First-principles data

Compound, Symmetry, Case, Functional, Remark, Result
alpha-Al2O3, R-3c, "La on Al's site, charge +1, spin 1/2, about C1 symmetry, nucleus: O with 3 Al at 1.86 to 1.95 Å, 1 O at 2.08 Å and 1 La at 2.22 Å, 2.08 Å from the atom with the most spin", DD-PBE0 on HSE06 geometries, -, isotropic ¹⁷O hyperfine coupling a -82.7 MHz; axial ¹⁷O hyperfine coupling b (A∥ = a + 2b) -65.9 MHz; quadrupole coupling eQVzz/h of ¹⁷O -5.85 MHz; net spin on the atom (in its Voronoi cell) 0.381 electrons
wurtzite-structure GaN containing 4.17 at.% strontium and 4.17 at.% silicon relative to total cations, -, "stress-free, one quasi-random Ga44Sr2Si2N48 cell", DFT-LDA, not checked against measurements, lattice constant a 3.172 Å; lattice constant c 5.169 Å
"hydroxylated monoclinic HfO2(001), with 7.6 bridging OH per nm²", -, "reaction O-Hf(NMe2)3* + H2O → O-Hf(NMe2)2(OH)* + HNMe2 (co-reactant's ligand exchange; following O-H* + Hf(NMe2)4 → O-Hf(NMe2)3* + HNMe2; the grafted Hf is bonded to two O and one OH of the surface), 1.06 nm² cell", RPBE//r2SCAN+rVV10, not checked against measurements, "adsorption energy before reaction (negative if bound) -0.09 eV; reaction energy (from the separated reactants to the separated products) -0.78 eV; reaction energy (from the separated reactants to the separated products, at the best site found) -1.73 eV; reaction energy (from the separated reactants to the adsorbed products, before desorption) -0.47 eV; desorption energy of the gaseous product -0.31 eV"
gas-phase reaction Si(CH3)3(OCH3) + SiH(NH2)3 → SiH(CH3)3 + Si(NH2)3(OCH3), -, second reactant: a molecular model of a hydride on nitride; surface modeled: silicon nitride, transition-state theory with Eckart tunneling on r2SCAN-D4//ωB97X-D3(BJ), not checked against measurements, "log10 of the rate constant in cm³ molecule⁻¹ s⁻¹ (100 °C, high-pressure limit) -31.0; log10 of the rate constant in cm³ molecule⁻¹ s⁻¹ (200 °C, high-pressure limit) -27.9; log10 of the rate constant in cm³ molecule⁻¹ s⁻¹ (300 °C, high-pressure limit) -25.9; log10 of the rate constant in cm³ molecule⁻¹ s⁻¹ (400 °C, high-pressure limit) -24.4"
β-silicon nitride, -, "Mg atom occupying a Si lattice site, charge 0, Cs symmetry, local vibrational mode: the 6th highest of 6, mostly of atoms other than the defect's Mg, in a phonon gap", DFT (r2SCAN), "its lab check passed, but had no case like this; a nearby empty level may soften the modes too much; may lie within the host's longitudinal optical band", harmonic wavenumber 768 cm-1; harmonic wavenumber (²⁶Mg in place of ²⁴Mg at the defect's Mg) 766 cm-1
Cl-covered Si(001)-2×1, -, "band of the Si-Cl stretch of Cl bonded to Si (one mode per cell) at the reacting site before the step H(g) + Cl* → HCl(g) (at a surface Si atom), 2.4 nm² cell", rev-vdW-DF2, not checked against measurements, "infrared intensity (per cell, field normal to the surface) 12 km/mol"
Ti_6 on α-cristobalite SiO2(101) with 4.9 F/nm², -, -, r2SCAN+rVV10, "this method missed its lab check; reactions weren't searched for, so a lower one may exist", "energy of a form that breaks surface bonds, relative to the lowest intact form -2.02 eV"
gas-phase ion-pair formation e⁻ + C3H6 → allyl⁺ + H⁻ + e⁻, -, "parent molecule: propene, allyl: allyl radical", B2GP-PLYP-D3(BJ)//ωB97X-D3(BJ), not checked against measurements, thermochemical threshold energy at 0 K 11.11 eV
gaseous Ca(OH), -, name: hydroxocalcium, r2SCAN-D4//ωB97X-D3(BJ), not checked against measurements, vertical ionization energy 5.43 eV; adiabatic ionization energy 5.36 eV; vertical electron affinity 0.64 eV; adiabatic electron affinity 0.67 eV; anion vertical detachment energy 0.69 eV
the gas-phase dissociative electron attachment e⁻ + GaMeF2 → GaF2⁻ + CH3, -, -, CCSD(T)//ωB97X-D3(BJ), not checked against measurements, thermochemical threshold energy at 0 K 0.47 eV
amorphous InGaZnO4, -, "O atom (bonded to 1 Ga and 3 Zn; 3.35 Å from the defect) at an O vacancy (charge +2; the missing O was bonded to 3 In and 1 Zn; nearest metals In at 2.2 Å, In at 2.4 Å, Zn at 2.5 Å, In at 2.5 Å and Zn at 3.1 Å)", DFT (r2SCAN), "not checked against measurements; a learned potential made the glass; without the cell's charged background, about 0.2 eV higher per unit of positive charge; with the core hole its sign may differ", initial-state O 1s binding-energy shift (relative to its element's mean in the defect-free film) 0.43 eV; initial-state O 1s binding-energy shift (relative to the same atom without the defect) -0.01 eV
wurtzite gallium nitride, -, "Rh atom occupying a Ga lattice site, net spin 2 μB at charge 0 and 3 μB at charge -1", DFT (r2SCAN), such values missed their lab check, emission width at 0 K (hole capture at charge -1) 0.39 eV
VSi2, P6222, "free-standing 0.35 nm thick (10-10) film, 5 atomic layers, both faces Si-terminated and cut 0.64 Å above the next Si layer", PBEsol on rescaled r2SCAN geometries, not checked against measurements, "excess energy over the bulk crystal (0 K, surplus atoms referred to diamond Si) 0.813 eV/atom; excess energy per nominal surface area (0 K, surplus atoms referred to diamond Si) 1.82 J/m²"
reaction CH2C(O)CCO* + O* → CHC(O)CCO* + OH* on the Ir(211) surface, -, -, r2SCAN+rVV10//rev-vdW-DF2, not checked against measurements, reaction energy (each species adsorbed separately) 0.10 eV
stack of SiO2 on the polar faces of 4H-SiC (model 4), -, "interface 2, the C face, (000-1), of 4H-SiC against SiO2", TASK, one small model of the interface; the same calculation in HSE06 missed its lab check, valence band offset (VBM of 4H-SiC less that of amorphous SiO2) 2.29 eV; conduction band offset (CBM of amorphous SiO2 less that of 4H-SiC) 3.25 eV
"clean (010) face of orthorhombic NiSi (Pnma, shortest axis b)", -, "surface Si atom (bonded to 4 Ni and Si, and to O of the adsorbate; 0.1 Å above the adsorbate-free surface's top heavy atom) beside intact adsorbed SiMe3(OMe), coverage 0.89 per nm²", r2SCAN on r2SCAN+rVV10 geometries, "the thin slab distorts; the surface is metastable, as it has a lower form", "Bader charge of Si (ground state) 0.73 e; Bader charge of Si (with the core hole, counting its charge) 0.04 e"
SiBr3CH3 adsorbed on W(110), -, -, rev-vdW-DF2, this method missed its lab check on binding energies, harmonic free energy of adsorption at 10 Pa (200 °C) 0.33 eV; harmonic free energy of adsorption at 10 Pa (300 °C) 0.58 eV; harmonic free energy of adsorption at 10 Pa (400 °C) 0.83 eV
the transition state of the gas-phase reaction Hf(CH3O)(MeCp)2(CH3) + Si(OH)(NH2)3 → Hf(OSi(NH2)3)(CH3O)(MeCp)2 + CH4, -, singlet path; second reactant: a molecular model of a silanol on nitride; surface modeled: silicon nitride, ωB97X-D3(BJ), -, H-C distance (forming bond) 1.53 Å; H-C Mayer bond order (forming bond) 0.32
adsorbate-free Ru (0001) facet, -, "C atom (bonded to 2 O and C) of intact adsorbed EtCOOH, coverage 0.99 per nm²", r2SCAN ΔSCF on r2SCAN+rVV10 geometries, not checked against measurements, "core-level C 1s binding-energy shift (relative to C bonded to 2 O and C in gaseous EtCOOH, after adding the adsorbate-free surface's work function) -2.38 eV; initial-state part of the C 1s shift (relative to C bonded to 2 O and C in gaseous EtCOOH, after adding the adsorbate-free surface's work function) 1.65 eV; final-state (screening) part of the C 1s shift (relative to C bonded to 2 O and C in gaseous EtCOOH, after adding the adsorbate-free surface's work function) -4.03 eV"
amorphous MoO3 with 4.1 OH/nm² (model of the native oxide on Mo), -, "reaction O-H* + MoO2Cl2 → O-MoOCl2(OH)*, 1.46 nm² cell, gas at 10 Pa", transition-state theory on r2SCAN+rVV10, "this method missed its lab check on sticking probabilities; an approximate top, which may be no true saddle; one patch of a glass that a learned potential made; the product can fall back, so it assumes a further step that takes 1 s; with estimated vibrations", "log10 of the net rate per site in s⁻¹, ignoring competing reactions (150 °C) -9.3; log10 of the net rate per site in s⁻¹, ignoring competing reactions (250 °C) -10.1; log10 of the net rate per site in s⁻¹, ignoring competing reactions (350 °C) -10.7; log10 of the net rate per site in s⁻¹, ignoring competing reactions (450 °C) -11.0"
gaseous Ta(NtBu)(NEtMe)3, -, name: (tert-butylimido)tris(ethylmethylamido)tantalum (TBTEMT), PBE0-D3(BJ)//ωB97X-D3(BJ), not checked against measurements; the ion is at best metastable, adiabatic electron affinity -0.39 eV; anion vertical detachment energy 0.55 eV
Mo (molybdenum), "Im-3m, cubic", "in compression along [110], other stresses relaxed", DFT (r2SCAN), -, volume change (at 11% compressive strain) -2.4 %; volume change (at 12% compressive strain) -2.2 %; volume change (at 13% compressive strain) -2.0 %; volume change (at 14% compressive strain) -1.4 %
amorphous In-Ga-Zn oxide (In:Ga:Zn = 1:1:4), -, "Zn atom (bonded to 4 O; 2.66 Å from the defect) at interstitial H (charge -1; as a hydroxyl; nearest metals In at 2.5 Å, Zn at 2.7 Å, Zn at 2.7 Å, Zn at 2.7 Å and Zn at 2.7 Å)", LAK on r2SCAN geometries, "such values missed their lab check; a learned potential made the glass; metals trap two of the electrons, and in HSE06 such forms are almost never as stable as charge +1; includes a lasting rearrangement of the glass; the sign means little, as η is near 1", quadrupole coupling C_Q of ⁶⁷Zn -22.7 MHz
seventh intermediate in the aqueous cleavage of the Si-N bond of SiF3-NHSiH3 (a cluster model of silicon nitride) by water (helped by H2PO4⁻), -, "3 further explicit waters, etchant at 1 mol/L, associative path; at this point: adduct", B3LYP-D4/C-PCM, -, Si-N distance (bond to the leaving group) 1.999 Å
missing O atom near the interface of amorphous Al2O3 with amorphous In3GaZn2O8, -, "6.8 Å into the amorphous In3GaZn2O8 from interface 1, at a site bonded to 1 Ga + 1 In + 2 Zn", TASK, one site in one model; a metastable level in HSE06; the glass itself may hold the carrier; includes a wider rearrangement of the stack; not converged with the cell's size; the same calculation in HSE06 missed its lab check, transition level above valence band of amorphous In3GaZn2O8 (+1/0) 1.61 eV
H_i in a-In-Zn-O (In:Zn = 1:2), -, mean over samples, DD-PBE0, a learned potential made the glass; not checked against measurements, "transition level below conduction band (+1/-1, between each charge's most stable site, counting only the hydride at -1) -0.79 eV"
amorphous In-Ga-Zn oxide (In:Ga:Zn = 2:1:2), -, "O atom (bonded to 2 In, 1 Ga and 1 Zn; 3.16 Å from the defect) at an O vacancy holding one H (charge +1; as H on metal; the missing O was bonded to 3 In and 1 Ga; nearest metals Ga at 1.9 Å, In at 2.2 Å, In at 2.4 Å, In at 2.5 Å and Ga at 3.4 Å)", LAK on r2SCAN geometries, such values missed their lab check; a learned potential made the glass, quadrupole coupling C_Q of ¹⁷O 2.66 MHz
the gas-phase protolysis TaCl5 + HI → TaCl4I + HCl, -, -, ωB97M-V//ωB97X-D3(BJ), this method missed its lab check on transition metals' reaction enthalpies, reaction enthalpy at 298 K 17.1 kJ/mol; Gibbs energy of reaction at 100 °C and 1 bar 14.8 kJ/mol; Gibbs energy of reaction at 200 °C and 1 bar 14.4 kJ/mol; Gibbs energy of reaction at 300 °C and 1 bar 14.0 kJ/mol; Gibbs energy of reaction at 400 °C and 1 bar 13.6 kJ/mol
"amorphous multicomponent oxide with In, Ga and Zn cations in a mole ratio of 3:1:1", -, "Ga atom (bonded to 4 O; 3.53 Å from the defect) at an O vacancy holding one H (charge -1; as H on metal; the missing O was bonded to 3 In; nearest metals In at 1.8 Å, In at 1.9 Å, In at 2.1 Å, Ga at 3.5 Å and In at 3.7 Å)", HSE06 on r2SCAN geometries, "such values missed their lab check; a learned potential made the glass; it may ionize in a larger cell; metals trap two of the electrons, and in HSE06 such forms are almost never as stable as charge +1", quadrupole coupling C_Q of ⁷¹Ga -22.9 MHz
"amorphous multicomponent oxide with In, Ga and Zn cations in a mole ratio of 5:1:3", -, "O atom (neighbours Ga at 1.89 Å (which has 4 O), Zn at 2.02 Å (4 O), In at 2.24 Å (6 O), In at 2.42 Å (5 O); 2.7 Å from the defect) at an O vacancy (charge 0; the missing O was bonded to 4 In; nearest metals In at 1.7 Å, In at 1.9 Å, In at 2.1 Å, In at 2.6 Å and Zn at 3.2 Å)", HSE06 on r2SCAN geometries, such values missed their lab check; a learned potential made the glass; it may ionize in a larger cell, quadrupole coupling C_Q of ¹⁷O 1.91 MHz; field-gradient asymmetry η 0.44
isolated neutral P–Tl diatomic system, -, "lowest electronic state found, head-on collision, by centre-of-mass energy", scalar-relativistic MP2, "not checked against measurements; lacks spin-orbit coupling, which matters here", distance of closest approach (at 1 eV) 1.911 Å; distance of closest approach (at 3 eV) 1.784 Å; distance of closest approach (at 10 eV) 1.583 Å; distance of closest approach (at 30 eV) 1.349 Å; distance of closest approach (at 100 eV) 1.074 Å
reaction CH2C(O)CHC(CH2)O* + O* → CH2C(O)CHC(CH)O* + OH* on the Rh(111) surface, -, -, optB88-vdW//rev-vdW-DF2, the same calculation in rev-vdW-DF2 missed its lab check, activation barrier from the separately adsorbed reactants 1.75 eV